[a mean-field microkinetic model on r²SCAN+rVV10//rev-vdW-DF2 (worse than guessing on published processes)] thermal (plasma-free) ALD of Ru on Ru(0001), Ru(PF3)5 + HCHO chemistry, doses: 10 Pa for 2 s then 100 Pa for 10 s, with 5 s purges (remark: this model missed its lab check; no growth of Ru, with solid C favoured; that may be false, as this functional puts deposition too far uphill): net Ru deposition per ALD cycle at 100 °C = 0.00 atoms/nm², net Ru deposition per ALD cycle at 300 °C = 0.00 atoms/nm², net Ru deposition per ALD cycle at 400 °C = 0.00 atoms/nm²